Calculated properties

KS4Sc2Tl (P-6m2) by r²SCAN -> volume per atom 23.1 Å^3/atom
La2MgSn (Fm-3m) by r²SCAN -> volume per atom 30.6 Å^3/atom
LaPaRb2Te4 (P2/m) by r2SCAN+rVV10 -> volume per atom 39.1 Å^3/atom
Ge2InO8Pa (I-4m2) by r²SCAN -> volume per atom 12.7 Å^3/atom
Li2ScIO6 (R3) by r²SCAN -> volume per atom 10.4 Å^3/atom
NbV2W2 (R-3m) by r²SCAN -> volume per atom 15.3 Å^3/atom
AgGe2Sr2 (C2/m) by r²SCAN -> volume per atom 26.7 Å^3/atom
CrZn16Zr2 (R3m) by r²SCAN -> volume per atom 14.8 Å^3/atom